Simulation summary

Within r²SCAN, substitutional Pt on the Ir site in Ir2Hf2La (I4/mmm, no. 139) (with 5.56% platinum) is found to have a unit-cell parameter a of 4.512 angstrom, a c of 11.03 angstrom, a doped-site bond distance d_avg, averaged over the 5 nearest neighbours of 2.694 angstrom and a relative variation of the volume per atom of 0.142 %.